Simulation summary

Q: What does r2SCAN+rVV10 with HSE06 band edges give for a Hg antisite on the Zn site in orthorhombic HgZn3Se4 (mercury zinc selenide) (Pmn2_1) (Wyckoff position 4b at (0.25, 0.34, 0.49), most favourable chemical potential limit for the defect)?
A: The formation energy with Fermi level at valence band top (charge 0) is 0.16 eV.